First-principles data

- B27 titanium monosilicide: r2SCAN+D3 volume 14.5 Å^3/atom